DFT results

* K2BiNbO6 in P4/mmm: DFT (PBE) (remark: doubtful: it includes the strain energy of another functional's geometry) energy of formation -1.78 eV per atom
* PbTi2SnO6 in P4/mmm: WC (remark: doubtful: it includes the strain energy of another functional's geometry) energy of formation -2.52 eV per atom
* In4TeSe2S in P3m1: r2SCAN+D3(BJ) (remark: doubtful: it includes the strain energy of another functional's geometry) energy of formation -0.61 eV per atom
* ordered In$_{0.5}$GaAl$_{0.5}$S$_3$ in Cm: rSCAN (remark: doubtful: it includes the strain energy of another functional's geometry) energy of formation -0.84 eV per atom
* CuMnSeTe in Fmm2: MACE-MPA-0 (machine-learned potential) (remark: not the ground state; doubtful: it includes the strain energy of another functional's geometry) energy of formation -0.24 eV per atom
* BaSrCdAs2 in P3m1: DFT (PBEsol) energy of formation -0.81 eV per atom
* Pt5InP in P4/mmm: DFT (PBE) energy of formation -0.44 eV per atom
* aluminum niobate in I4$_1$/a: DFT (PBEsol) (remark: doubtful: it includes the strain energy of another functional's geometry) energy of formation -2.85 eV per atom
* RuNi$_3$Cu$_2$Al$_4$ in P3m1: AM05 energy of formation -0.28 eV per atom
* ordered W$_{0.75}$Mo$_{0.25}$O$_3$ in Amm2: LAK (remark: doubtful: it includes the strain energy of another functional's geometry) energy of formation -2.33 eV per atom
* WAs2 in I4/mmm: DFT (LDA) (remark: doubtful: it includes the strain energy of another functional's geometry) energy of formation 0.18 eV per atom
* PtNiCu$_2$Al$_4$ in Pmmm: DFT (PBE) (remark: doubtful: it includes the strain energy of another functional's geometry) energy of formation -0.49 eV per atom
* ordered In$_{1.5}$Ga$_{0.5}$O$_3$ in R3: DFT (r2SCAN) (remark: doubtful: it includes the strain energy of another functional's geometry) energy of formation -1.89 eV per atom
* CdVO$_3$ in Cmcm, relaxed from Cmc2_1: DFT (LDA) energy of formation -2.00 eV per atom
* PbSnSb$_2$ in R3m: PET-OMAD-S+D3(BJ) (machine-learned potential) energy of formation 0.23 eV per atom
* ScPb$_2$NbO$_6$ in Pmm2: DFT (r2SCAN) (remark: doubtful: it includes the strain energy of another functional's geometry) energy of formation -2.51 eV per atom
* LiNbS$_3$ in P4mm: r2SCAN+rVV10 energy of formation -1.00 eV per atom
* Mg$_6$GaSb in Pmm2: DFT (LDA) (remark: doubtful: it includes the strain energy of another functional's geometry) energy of formation -0.09 eV per atom
* BiSbTe3 in C2: DFT (PBEsol) energy of formation -0.06 eV per atom
* WMoO6 in Amm2: rVV10 energy of formation -2.17 eV per atom
* zinc sulphide in P3m1: revPBE energy of formation -0.73 eV per atom [measured: ZnS (phase not stated): formation enthalpy = -206 kJ/mol (298 K)]
* TiMo$_2$WTe$_8$ in Pmm2: rev-vdW-DF2 energy of formation -0.27 eV per atom
* β-bismuth monoiodide, initial space group C2/m, form 1: PET-OMat-S (machine-learned potential) (remark: doubtful: it includes the strain energy of another functional's geometry) energy of formation -0.35 eV per atom [measured: formation enthalpy = -13.33 kcal/mol (298 K)]
* Ca3Hf3Al2C2 in P-4m2: DFT (PBE) energy of formation -0.15 eV per atom